DFT results

We ran transition-state theory on rev-vdW-DF2//r2SCAN+rVV10 on the reaction W(CO)6 → WC6O6* (in which the surface's Si-N bond parts) on amorphous Si$_{3}$N$_{4}$ with 4.3×10¹⁴ cm⁻² NH$_{2}$ and 4.3×10¹⁴ cm⁻² NH (1.16 nm² supercell, gas pressure 10 Pa) (remark: this method missed its lab check on sticking probabilities; its edge-sharing tetrahedra may be unusually reactive; one patch of a glass that a learned potential made; the product can fall back, so it assumes a further step that takes 1 s; the slab has a lower form) and found that its log10 of the net turnover frequency in s⁻¹ at 150 °C, neglecting competing reactions is -10.1, its log10 of the net turnover frequency in s⁻¹ at 250 °C, neglecting competing reactions is -8.5, its log10 of the net turnover frequency in s⁻¹ at 350 °C, neglecting competing reactions is -7.9 and its log10 of the net turnover frequency in s⁻¹ at 450 °C, neglecting competing reactions is -8.6.